DFT results

According to HSE06 hybrid DFT, magnesium metagermanate in R3, No. 146 (R3 order with 88% unlike pairs) has a formation enthalpy of -2.2 eV/atom. Measurements on MgGeO3 (phase not stated) find a formation enthalpy of -1208.3 kJ/mol (298 K).
At the SevenNet-l3i5 (machine-learned potential) level, PtZrMg in P6̄2m, No. 189 shows a formation enthalpy of -0.8 eV/atom.
At the GGA-PBEsol level, Au2CdGeSe2Te2 in Fmm2 shows a formation enthalpy of -0.1 eV/atom.
According to r2SCAN meta-GGA, SnZrFr₈Te₈ in Amm2, No. 38 has a formation enthalpy of -1.1 eV/atom.
At the r2SCAN meta-GGA level, Cd₆BeTe₇ in R3, No. 146 shows a formation enthalpy of -0.5 eV/atom.
At the GGA-PBEsol level, CoScBC in Pmc2₁, No. 26 shows a formation enthalpy of -0.4 eV/atom.
According to AM05, ZnNi₃O₇ in R3̄, No. 148 (remark: doubtful: it includes the strain energy of another functional's geometry) has a formation enthalpy of -0.8 eV/atom.
According to HSE06 hybrid DFT, CdAgCuSiSe₂Te₂ in Aem2, No. 39 has a formation enthalpy of -0.4 eV/atom.